First-principles data

PBEsol0 run on yttrium scandium aluminum oxide (YScAl2O6) [I-42m] finished: calculated electronic band gap = 5.41 eV
HSE06@PBE run on In3GaTeSe3 [P3m1], -2% uniaxial strain parallel to [0001] finished: calculated minimum direct band gap = 0.788 eV
PET-OMat-S (machine-learned potential) run on Ga4Al2P3Sb3 [Pm] finished: average volume per atom = 25.3 Å³/atom
PBE run on zinc-blende GaBi [F-43m], pressurized to 1 GPa finished: electronic density of states near the Fermi level (within about 0.2 eV) = 0.114 states/eV per atom
PBEsol run on Pt3Al4 intermetallic [C2/m] finished: formation energy per atom = -0.74 eV per atom
PBE run on In2AlN3 [P3m1], -1% biaxial strain in the (0001) plane finished: average volume per atom = 14.0 Å³/atom
LDA run on AlB2 [P6/mmm] finished: electronic density of states near the Fermi level (within about 0.2 eV) = 0.122 states/eV per atom
HSE06 run on barium zirconium titanium oxide (Ba2ZrTiO6) [Fm-3m], pressurized to 5 GPa finished: calculated minimum direct band gap = 3.800 eV
HSE06@PBE run on HfNF [P-1], under biaxial strain of +2% in the (001) plane, other dimensions fixed finished: calculated electronic band gap = 4.14 eV
WC run on WCo intermetallic [Pm-3m] finished: calculated electronic band gap = 0.00 eV
LAK run on cubic CsPbBr3 [Pm-3m] finished: calculated minimum direct band gap = 2.438 eV
revPBE run on WS2, sheet finished: mean 2D Young's modulus = 134.9 N/m
PW91 run on Sc3YIn2Al3N9 [P31m] finished: calculated electronic band gap = 1.64 eV
r²SCAN+rVV10 run on AuIn3 [Immm], on the lattice of CuIn3 finished: electronic density of states near the Fermi level (within about 0.2 eV) = 0.335 states/eV per atom
Stillinger-Weber (force field) run on molybdenum sulfide (MoS2), atomically thin sheet, uniaxial ε = +0.5% along the shortest lattice translation finished: frequency of the lowest Γ-point optical mode (negative values denote imaginary frequencies) = 269.1 1/cm
PBEsol run on IrRu intermetallic [P4/mmm], lattice parameters set to IrMn values finished: calculated electronic band gap = 0.00 eV